Computed values

At the DFT-PBEsol level, the (101) surface of Rh3Ni4 in I4/mmm (7.8 Å film) shows a total magnetic moment per atom of 0.60 μB per atom.
At the HSE03 level, the tetragonal FePtCu2 (1 0 0) surface in I-4m2, tetragonal (7.4 Å slab) shows a total magnetic moment per atom of 0.92 μB per atom.